As measured, undoped LaZnPO (phase not stated) has an optical gap of 1.7 eV (direct allowed; weak absorption tail below 3 eV, assigned with bulk data and calculations, optical absorption). RS-DDH gives Mg_Zn in LaZnPO (R-3m, #166) (1 of 8 replaced) a calculated largest energy gap near the Fermi level of 2.088 eV and a calculated HOMO-LUMO energy gap ΔE_HL of 2.088 eV.
PBEsol+DMFT gives a (100) film of CoSe2 (cobalt diselenide) (≈9 Å thick, Se → Te substitution at the outermost Se sites) a maximum long-time d-shell magnetic moment in the paramagnetic phase of 0.316 Bohr magnetons, a highest instantaneous on-site magnetic moment of the d electrons of 1.393 Bohr magnetons and an effective mass enhancement of 1.560.